First-principles data

Within ωB97M-V//r²SCAN+rVV10, the reaction O-H* + Ru(EtCp)(dmpd) → O-Ru(dmpd)* + EtCpH (Ru(EtCp)(dmpd) = (2,4-dimethylpentadienyl)(ethylcyclopentadienyl)ruthenium) on β-Si3N4(0001) with 6.0 OH and 6.0 NH per nm² (1.50 nm² cell) (remark: not checked against measurements; the slab has a lower form) is found to have a reaction energy (from the separated reactants to the adsorbed products) of 0.44 eV, a reaction energy (from the separated reactants to the separated products) of 1.65 eV and a desorption energy of the gaseous product of 1.21 eV.

Within harmonic transition-state theory on RPBE//rev-vdW-DF2, the reaction RhCl(CO)2* → RhCl(CO)* + CO* on Rh(111) precovered with 4.0 NH per nm² (1.01 nm² cell) (remark: the barrier may be too high, as the path starts above the reactants' lowest state; the layer rearranges into a higher form than its reference, and a lower one may exist; the saddle is mainly another motion than the bond's breaking; may be too fast, as any rise to the separated fragments isn't counted) is found to have a log10 of the forward rate constant in s⁻¹ (200 °C) of 8.0, a log10 of the forward rate constant in s⁻¹ (300 °C) of 8.8, a log10 of the forward rate constant in s⁻¹ (400 °C) of 9.4 and a log10 of the reaction probability per collision from the gas (300 °C, if the layer doesn't block it) of 0.0.

Within PBE0-D3(BJ)//ωB97X-D3(BJ), the MoBr(CO)⁺ + Br + 2e⁻ channel in electron ionization of gaseous MoBr2(CO) (remark: not checked against measurements) is found to have a thermochemical threshold energy at 0 K of 10.99 eV.

Within B2GP-PLYP-D3(BJ)//ωB97X-D3(BJ), the WS⁺ + O + 2e⁻ channel in electron ionization of gaseous WOS (remark: not checked against measurements; a ground state's spin is unsure; spin-contaminated) is found to have a thermochemical threshold energy at 0 K of 14.74 eV.